Calculated properties

According to ωB97M-V//ωB97X-D3(BJ), gaseous AlH3(OMe2) (name: (dimethyl ether)trihydridoaluminium) has a H 1s share of the orbital emptied by vertical ionization of 70 %, a Al 3p share of the orbital emptied by vertical ionization of 24 % and a root-mean-square radius of the orbital emptied by vertical ionization of 1.7 Å.